The (100) surface of VC in Fm-3m (16.6 Å slab, relaxed in the 1×1 cell, cut between atomic planes 2.07 Å apart, with V and C outermost on both sides, for the C atom 2.09 Å below the outermost atom) was studied in DFT-r2SCAN, where its vertical shift from the bulk lattice site (positive towards the vacuum) equals 0.01 Å, its in-plane displacement from the bulk position equals 0.00 Å, its q$_{Bader}$ equals -1.62 e and its closest C-V contact equals 1.918 Å.

Within PBEsol on HSE06+D3(BJ) geometries, an S vacancy (charge -1; spin moment 1 μB; 1.5 Å into the monolayer WS2 from the interface; nearest its centre are W at 2.3 Å, W at 2.4 Å and W at 2.5 Å) in a stack of single-layer WS$_{2}$ with an amorphous HfO$_{2}$ overlayer (remark: atoms' shifts narrowly missed their lab check; one small model of the interface) is found to have an initial-state shift in the 4f binding energy of one tungsten atom caused by the defect centered 2.3 Å away of -0.47 eV, an initial-state shift in the 4f binding energy of one tungsten atom caused by the defect centered 2.4 Å away of -0.72 eV, an initial-state shift in the 4f binding energy of one tungsten atom caused by the defect centered 2.5 Å away of -0.68 eV, a mean initial-state S 2p core-level shift (CLS) in binding energy due to the defect for 2 atoms at 3.0 Å from its centre of -0.35 eV, a mean initial-state S 2p core-level shift (CLS) in binding energy due to the defect for 3 atoms at 3.1 Å from its centre of -0.37 eV and an initial-state S 2p core-electron binding energy shift (ΔCEBE) induced by the defect on one atom lying 3.2 Å from its centre, the lower in value of 2 classes at that radius of -0.59 eV.

Within binary-encounter-Bethe (BEB) theory on G0W0 levels//ωB97X-D3(BJ), gaseous NHF (name: fluorohydridonitrogen) (remark: not checked against measurements) is found to have a total cross section for ionization by electron impact at 15 eV of 0.163 Å², a total cross section for ionization by electron impact at 20 eV of 0.620 Å², a total cross section for ionization by electron impact at 30 eV of 1.64 Å², a total cross section for ionization by electron impact at 50 eV of 2.75 Å², a total cross section for ionization by electron impact at 70 eV of 3.19 Å² and a total cross section for ionization by electron impact at 100 eV of 3.36 Å².

Within PBEsol on HSE06 geometries, the Ti$_\text{Mg}$-B$_\text{Mg}$ associate in MgO (charge +1, spin 1, about C1 symmetry, nucleus: O with 4 Mg at 2.01 to 2.08 Å and 1 Ti at 2.08 Å, 2.08 Å from the atom with the most spin) is found to have a ¹⁷O Fermi contact term of 0.76 MHz, an axial component of the ¹⁷O hyperfine tensor, (A∥ − A$_{iso}$)/2 of -1.59 MHz, a ¹⁷O quadrupole coupling constant of 1.60 MHz and a Voronoi atomic spin population ρ of 0.024 electrons.